Calculated properties

* tetragonal CuAl₂ (I4/mcm), random distribution of Rh on the Cu sublattice, defect-to-lattice-site ratio 11.9:100, corresponding to 36% of the copper positions: PBEsol rms displacement u_rms of atoms from their lattice sites 0.09 Å, peak principal strain w.r.t. the perfect crystal of equal volume, any cell, error up to 2 percentage points 2.0 %